Simulation summary

crystal & space group & theory & remark & computed band gap [eV] \\
\hline
Sc2Sb2SeTe5 & Pm & DFT (LDA) & - & 0.35 \\
PSe & P-3m1 & B3LYP & doubtful: the step to a band edge, which was taken from another method's bands, may not hold here & 0.49 \\
LaGdO2S & P3m1 & DFT-PBE & - & 2.42 \\
TaNbO5 (tantalum niobium oxide) & I4mm & HSE06@PBE & - & 3.17 \\